Simulation summary

Formula & Space group & Case & Functional & Remark & Result \\
\hline
Ce-doped polar orthorhombic ZrO₂ (Pca2₁) with Ce on 12.5% of cation sites & - & fully relaxed at zero stress, one Zr₂₈Ce₄O₆₄ special quasirandom structure, uniform switching path that exchanges the polar and spacer layers & r2SCAN+rVV10 & - & transition-state volume per cation 34.86 Å3; computed E_gap (at the transition state) 2.47 eV \\
the reaction AlH2(CH3)* → AlH2* + CH3* on Al/Co-terminated CoAl(110) & - & - & r2SCAN+rVV10//rev-vdW-DF2 & the same calculation in rev-vdW-DF2 missed its lab check; no saddle, as the path falls straight to the products; the slab's lower magnetic state isn't used & proposed-path barrier height above the adsorbed initial state 1.20 eV; energy of the highest point on the proposed path relative to the gas-phase reactant -3.03 eV \\
HfZrO4 & Pc & Ti on Hf's site, polar orthorhombic phase, Hf and Zr in alternate (001) planes, charge -1, spin 1/2, about C1 symmetry, nucleus: Zr with 7 O at 2.05 to 2.25 Å, 3.42 Å from the atom with the most spin & r2SCAN on HSE06 geometries & hardly checked against measurements for such a metal; the isotropic part is numerically unsure by about 3 MHz; the isotropic part lacks core polarization; in a test radical the isotropic part was over 25% off the all-electron value & a_iso(⁹¹Zr) -4.38 MHz \\
corundum (aluminium oxide) & - & fluorine–carbon defect pair (F_O–C_Al), most stable geometry for each charge state & DD-r2SCAN & not checked against measurements & E(+1/0) - E_VBM 6.03 eV; linear pressure coefficient of ε(+1/0) − E_VBM 6 meV/GPa; shift per unit pressure of the (+1/0) trap depth measured from the conduction band edge, EC − ET 45 meV/GPa \\